Simulation summary

HSE06-D3(BJ)//r²SCAN+rVV10 gives the reaction Si-H* + SiMe3(NHSiMe3) → Si-SiMe3* + SiMe3(NH2) (ligand exchange on a hydrogen-ended surface) on Si(100)-(2×1), with one H on each dimer atom (1.18 nm² cell) (remark: its k-points omit Γ, so the gap may be too wide) a slab LUMO energy relative to vacuum after the reaction step (any gaseous product removed) of -3.09 eV.
HSE06-D3(BJ)//r²SCAN+rVV10 gives the etch step (*O)3TiF + HF(g) + H2O(g) → (*O)2TiF2···*OH + H2O(g) (HF adding across the Ti-O back bond, with H2O as the proton's relay; Ti in place of the reacting Si atom) on α-cristobalite SiO2(101) with 4.9 single silanols per nm² (1.63 nm² cell) a lowest unoccupied energy level of the slab relative to vacuum after the reaction step and removal of any gaseous product of -3.46 eV.